Sr$_{23}$Sn$_{4}$VO$_{32}$ (Cmmm, no. 65) | r2SCANh (remark: the magnetic order is undecided) | largest atomic moment: 2.40 μB | magnetisation: 0.03 T
GdHfN$_{2}$ (R$\bar{3}$m, no. 166) | r²SCAN | largest atomic moment: 6.91 μB | magnetisation: 0.00 T | size of the spin polarisation at Fermi level: 0.00 % | lead of parallel spins over the best other order: -5 meV per magnetic atom
FeAlSi (I4mm, no. 107) | r²SCAN (remark: the magnetic order is undecided) | largest atomic moment: 1.31 μB | magnetisation: 0.00 T | size of the spin polarisation at Fermi level: 0.00 % | lead of parallel spins over the best other order: -4 meV per magnetic atom
Mg14HgFeSi8O32 (P-1) | r2SCAN+U (remark: the magnetic order is undecided) | largest atomic moment: 3.49 μB | magnetisation: 0.08 T | lead of parallel spins over the best other order: 0.0 meV per magnetic atom